First-principles data

Calculations on the reaction O-H* + Ru(tmm)(CO)3 → O-Ru(CO)3(tmm·H)* (Ru(tmm)(CO)3 = tricarbonyl(trimethylenemethane)ruthenium) at a full inhibitor layer of 3-hexyne (bound by hexyne + H* → C6H11*; 2.7 per nm²), less one molecule per cell, on amorphous TiO2 with 4.1 OH per nm² (1.46 nm² cell, gas at 10 Pa) with transition-state theory on ωB97M-V//r2SCAN+rVV10 (remark: not checked against measurements; its electronic state is in doubt; one patch of a glass that a learned potential made; with estimated vibrations) yield an Arrhenius activation energy of the reaction from the adsorbed state at 250 °C of 1.32 eV, a log10 of the first-order rate constant for reaction of the adsorbed species, in s⁻¹, at 250 °C of -0.6, a log10 of the reverse rate constant in s⁻¹ at 250 °C of -0.6 and a log10 of the site-normalised forward rate (s⁻¹) at 250 °C, reverse step neglected of -7.5.